Calculated properties

According to TASK, hydrogen interstitial near the heterointerface of an amorphous HfO₂ film on amorphous InGaZn₄O₇ (2.7 Å into the amorphous HfO2 from interface 1, bonded to 1 O at charge +1, bonded to 1 Ga + 1 Zn at charge -1) (remark: one site in one model; a metastable level in HSE06; its depth differs with its charge; the same calculation in HSE06 missed its lab check) has a (0/-1) charge transition level above the a-InGaZn₄O₇ VBM of 0.36 eV.
At the HISS level, V_O with added S near the a-Al₂O₃/a-InGaZn₄O₇ interface (0.1 Å into the amorphous Al2O3 from interface 1) (remark: one site in one model; a metastable level in HSE06; the defect moves or rebonds away from this site; its depth differs with its charge; the same calculation in HSE06 missed its lab check) shows a (+4/+3) charge transition level above the a-InGaZn₄O₇ VBM of 2.08 eV.